Computed values

BaO₇Rb₂Ta₂ (I4/mmm) by HSE => computed minimum vertical gap between the valence and conduction bands 3.94 eV, computed band gap in the presence of spin-orbit coupling 3.58 eV, computed smallest same-k valence-to-conduction gap with SOC 3.87 eV
Pt6GaBi (P4/mmm) by r²SCAN => computed electronic band gap 0.00 eV
Ba₂Bi₃Pd₄Sb (P4̄m2) by r2SCAN+rVV10 => spectral width of the indefinite-permittivity range 0.00 eV, absorptive part ε2 of the interband dielectric function averaged from 800 to 2500 nm 31
RbIBr3 (Pmmn) by r2SCAN+rVV10 => mean net atomic charge of Rb from Bader analysis 0.87 e, mean net atomic charge of I from Bader analysis 0.47 e, mean net atomic charge of Br from Bader analysis -0.45 e
C₁₄H₁₃N₃O₃ (Cc) by r2SCAN+rVV10 => convex hull distance ΔE_hull 256 meV/atom, cohesive energy 5.04 eV per atom, density 1.51 g/cc
molybdenum trioxide (Pc) by r2SCAN+rVV10 => intralayer electron effective mass 0.72 mₑ, electron density-of-states effective mass 2.1 mₑ, electron effective density of states (Nc) at 300 K 7.7e+19 cm^-3, gap to the next-higher conduction band 0.63 eV, effective mass of holes 2.4 mₑ, in-plane mh* 1.6 mₑ
In₄S₉Sb₂ (P3̄c1) by r²SCAN => modulus of rigidity (G) 24.8 GPa, E-modulus 67.2 GPa, lateral contraction ratio ν 0.35, density 4.68 g/cc, bulk modulus −V(∂P/∂V) 76.2 GPa, universal anisotropy 0.02
La3CoAl3Sn2 (P-62m) by r²SCAN => mean atomic volume 24.6 Å3/atom
C₁₅H₁₃Br₂MnN₃ (P1̄) by r2SCAN+rVV10 => maximum integrated spin magnetization within an atomic sphere 4.22 Bohr magnetons
AgAl₅ (P3̄m1) by r²SCAN => mean atomic volume 16.1 Å3/atom
Cs₃F₆V (P2₁/c) by r2SCAN+U => mean net atomic charge of Cs from Bader analysis 0.92 e, mean net atomic charge of V from Bader analysis 2.12 e, mean net atomic charge of F from Bader analysis -0.81 e
InSb₂Te₄ (R3̄m) by r2SCAN+rVV10 => modulus of rigidity (G) 14.2 GPa, E-modulus 37.6 GPa, lateral contraction ratio ν 0.32, density 6.49 g/cc, bulk modulus −V(∂P/∂V) 33.0 GPa, universal anisotropy 2.4
CrFe₃Pt₁₂ (P4/mmm) by r²SCAN => EFG Vzz (Cr) -1.28 ×10²¹ V/m², Cr quadrupolar asymmetry parameter ηQ 0.00, magnitude of CQ(Cr) 4.63 MHz, max. NQR freq. (Cr) 2.32 MHz
C₁₄H₁₂CoF₂O₆ (P2₁/c) by r2SCAN+rVV10 => net magnetization 0.10 T
Au3Ge2Sb2 (C2/m) by r²SCAN => unscreened free-carrier plasma energy ħω_p 5.95 eV, lowest of the three principal unscreened plasma energies 4.16 eV, lowest plasmon frequency 12.22 eV, −Re(ε)/Im(ε) at a wavelength of 633 nm 0.56, percentage of solar radiation absorbed by an opaque slab 29 %, visible light transmission (VLT) through a 10 nm film 19 %
TmHg (Pm-3m) by r²SCAN => Tm–Hg nearest-neighbor distance 3.15 Å
Pd₆Sn₄Sr (P6̄m2) by r²SCAN => mean atomic volume 19.6 Å3/atom
LaSbTe (I4/mmm) by r2SCAN+rVV10 => Re εr at 633 nm wavelength 3.9, Im(ε) at 633 nm 4.2
Bi₂CaCdSr (Cmc2₁) by r2SCAN+rVV10 => electron density-of-states effective mass 0.067 mₑ, electron effective density of states (Nc) at 300 K 4.3e+17 cm^-3, gap to the next-higher conduction band 0.48 eV, effective mass of holes 0.17 mₑ, DOS effective mass m*_DOS (holes) 0.33 mₑ, NV (300 K) 4.7e+18 cm^-3
Ba4Ge5Si2 (P2/m) by r²SCAN => intraband plasma frequency 2.43 eV, Fermi-surface rms average of vF 4.10 ×10⁵ m/s, resistivity–mean free path product (ρλ) 36.9 ×10⁻¹⁶ Ω m², ωp,min 2.17 eV, largest principal plasma frequency 2.82 eV, product of resistivity and electron mean free path along the most favourable axis 28.2 ×10⁻¹⁶ Ω m²
EuI₄Sr (P2/m) by r2SCAN+rVV10 => formation energy per atom -1.89 eV per atom
BiFe₂O₆Y (R3) by HSE => computed electronic band gap 3.10 eV
AgCo₂F₈Zn (Cmmm) by r2SCAN+U => convex hull distance ΔE_hull 30 meV/atom, density 4.99 g/cc
AmI₆Na₃ (C2) by r2SCAN+rVV10 shifted to the HSE06 gap => computed absorption edge offset above Eg 0.09 eV, direct-transition absorption onset at α = 10 × 10⁴ cm⁻¹ 5.20 eV, α_dir(589 nm) 0.90 per μm, maximum theoretical PV efficiency for a 0.5-micrometer-thick absorber (direct absorption only) 20.5 %
C₂InSeZr₄ (P6̄m2) by r²SCAN (remark: metallic, and in good metals electrons carry most of the heat) => electronic contribution to the thermal conductivity at 300 K (Wiedemann–Franz law) 39 W/mK, K/μ 1.40, vl 6.27 km s⁻¹, shear wave velocity 3.79 km s⁻¹, average sound velocity 4.19 km s⁻¹, Debye characteristic temperature 481 K, amorphous limit of the lattice thermal conductivity 1.1 W/mK
Cs₃Dy₂Se₆Tb (C2/m) by r2SCAN+rVV10 => formation energy per atom -2.04 eV per atom
CN₂O₃Y₆ (C2/m) by r²SCAN => average Bader volume per Y atom 13.6 Å³, average Bader volume per C atom 18.2 Å³, average Bader volume per O atom 14.4 Å³, average Bader volume per N atom 15.8 Å³
eta-Fe₅Si₃ by r²SCAN => intraband plasma frequency 1.61 eV, Fermi-surface rms average of vF 1.46 ×10⁵ m/s, resistivity–mean free path product (ρλ) 30.4 ×10⁻¹⁶ Ω m², ωp,min 1.33 eV, largest principal plasma frequency 2.07 eV, product of resistivity and electron mean free path along the most favourable axis 20.1 ×10⁻¹⁶ Ω m²
Ba₂CuPd₃ (R3̄m) by r²SCAN => unscreened free-carrier plasma energy ħω_p 3.42 eV, lowest of the three principal unscreened plasma energies 3.27 eV, lowest plasmon frequency 8.44 eV, percentage of solar radiation absorbed by an opaque slab 51 %, visible light transmission (VLT) through a 10 nm film 28 %, spectral width of the indefinite-permittivity range 0.00 eV
RbNaNpCl6 (P-31c) by r2SCAN+rVV10 => local magnetic moment on Np 2.86 Bohr magnetons
Al₁₁Ni₄ (P1̄) by r²SCAN => ratio of absorption cross-section to particle volume for a small sphere suspended in water at wavelengths of 400 to 700 nm 12 μm²/μm³, ratio of absorption cross-section to particle volume for a small sphere suspended in water at wavelengths of 700 to 1350 nm 3.1 μm²/μm³
Nb₃Ni (Cmmm) by r²SCAN => unscreened free-carrier plasma energy ħω_p 6.11 eV, lowest of the three principal unscreened plasma energies 4.99 eV, lowest plasmon frequency 16.13 eV, −Re(ε)/Im(ε) at a wavelength of 633 nm 0.59, percentage of solar radiation absorbed by an opaque slab 31 %, visible light transmission (VLT) through a 10 nm film 20 %